When dissociative electron ionisation of an isolated SiFClI2 molecule into SiFI2⁺, atomic chlorine and 2 outgoing electrons is calculated with B2GP-PLYP-D3(BJ)//ωB97X-D3(BJ) (remark: not checked against measurements), the thermodynamic threshold (T = 0 K) is 11.96 eV.

We ran CCSD(T)//ωB97X-D3(BJ) on the gas-phase dissociative ionization e⁻ + AlMeEt → AlMe + C2H5⁺ + 2 e⁻ (remark: not checked against measurements) and found that its thermodynamic threshold (T = 0 K) is 9.68 eV.